Computed values

Experiment gives Pd3P2S8 (P-3m1) an optical gap of 2.2 eV (approximate value). Calculations on palladium thiophosphate (Pd3P2S8) [P-3m1] (structure relaxed with r2SCAN+rVV10) with TASK yield a computed band-gap energy of 1.96 eV.
In experiments on SiSe2 (phase not stated), the band gap is 2.4 eV. With r2SCAN, we obtain for orthorhombic silicon diselenide a computed band-gap energy of 2.31 eV.